Simulation summary

Crystal; Space group; Case; Functional; Remark; Result
monoclinic HfO₂; P2₁/c, #14; C–W defect pair (C_O–W_Hf), charge 0, at a 3-fold site of O, C1 symmetry, local vibrational mode: the only one, mainly a stretch of W-C; DFT (r2SCAN); -; "mode kinetic energy fraction on the defect C 0.94; kinetic energy distribution (KED) fraction for one tungsten atom 1.77 Å from the defect's carbon 0.03"
α-quartz SiO2; P3221; vacancy of Si next to interstitial H, charge -3, C1 symmetry, local vibrational mode: the 3rd highest of 3, a bend or wag of H across its bond to O, in a phonon gap; DFT (r2SCAN); may depend on the cell's size and k-points; "mode kinetic energy fraction on the defect H 0.81; fractional contribution to the kinetic energy of the mode from one oxygen atom located 1.05 Å from the defect hydrogen 0.03; angle between the c axis and the displacement of the defect H atom 70 °"
diamond cubic Si; Fd3̄m, #227; C–O defect pair (Cᵢ–Oᵢ), charge +1, Cs symmetry, local vibrational mode: the 4th highest of 4; DFT (r2SCAN); -; "kinetic energy distribution (KED) fraction for one silicon atom 1.77 Å from the defect's oxygen 0.44; mode kinetic energy fraction on the defect O 0.20; kinetic energy distribution (KED) fraction for one silicon atom 1.79 Å from the defect's carbon 0.12; kinetic energy distribution (KED) fraction for one silicon atom 1.76 Å from the defect's oxygen 0.09; angular deviation from ⟨111⟩ of the motion of the oxygen atom in the defect 19 °"
4H-SiC; -; Si self-interstitial, 4H polytype, charge -2, C1 symmetry, local vibrational mode: the 3rd highest of 4 found about its light atoms, in a phonon gap; DFT (r2SCAN); further local modes may be missing; fraction of the mode's kinetic energy on a nearby C atom (smaller contribution of 2 such atoms) 0.03
β-Si₃N₄; -; B–Hf defect pair (B_Si–Hf_Si), charge 0, C1 but nearly Cs symmetry, local vibrational mode: the highest of 3, mostly of atoms other than the defect's B, in a phonon gap; DFT (r2SCAN); -; "fractional contribution to the kinetic energy of the mode from one nitrogen atom located 1.70 Å from the defect boron 0.53; KE(N)/KE(mode) for N at 1.57 Å from defect B (higher ratio of 2 such atoms) 0.08; fractional contribution of a nearby silicon atom to the kinetic energy of the mode (greater of 2 such contributions) 0.07; fraction of the mode's kinetic energy on a nearby Si atom (smaller contribution of 2 such atoms) 0.07; kinetic energy distribution (KED) fraction for the more weakly contributing of 2 N atoms located 1.57 Å from the defect B 0.07"
alpha-GaN; -; Mg–H defect pair (Mg_Ga–Hᵢ), charge 0, Cs symmetry, local vibrational mode: the 3rd highest of 4, a bend or wag of H across its bond to N; DFT (r2SCAN); -; "mode kinetic energy fraction on the defect H 0.96; angle between the c axis and the displacement of the defect H atom 88 °"
beta-Ga₂O₃; -; O self-interstitial, charge 0, at a 3-fold site of O, C1 symmetry, local vibrational mode: the only one, mainly a stretch of O-O; DFT (r2SCAN); -; "mode kinetic energy fraction on the defect O 0.52; fraction of the mode's kinetic energy on one O atom 1.45 Å from the defect O atom 0.48"
ZnGaInO₄; P2/m, #10; N–Si defect pair (N_O–Si_Ga), Ga and Zn ordered in rows, charge 0, C1 symmetry, local vibrational mode: the 2nd highest of 4, mainly a stretch of O-Si; DFT (r2SCAN); -; "fractional contribution to the kinetic energy of the mode from one oxygen atom located 1.66 Å from the defect silicon 0.54; mode kinetic energy fraction on the defect Si 0.34; mode kinetic energy fraction on the defect N 0.04"